Calculated properties

At the revTPSS level, Au2In2Sb in P3m1 (remark: doubtful: it includes the strain energy of another functional's geometry) shows an enthalpy of formation of 0.04 eV atom⁻¹.
According to PBEsol+DMFT, MnAgIn2Te4 in I-42m has a largest long-lived d-shell local moment in the paramagnetic state of 3.935 Bohr magnetons and a largest instantaneous d-electron local moment of 4.000 Bohr magnetons.